DFT results

formula  symmetry  case  method  density of states within about 0.4 eV of the Fermi level [states/eV per atom]
tetragonal lanthanum zinc rhodium germanide (LaZnRhGe₂)  No. 119  neutral carbon interstitial defect (Cᵢ), 25-atom cell  HSE06  0.327
triclinic Ba₃MgAg₃ intermetallic  No. 2  neutral missing magnesium atom (VMg), 28-atom cell  HSE06  0.590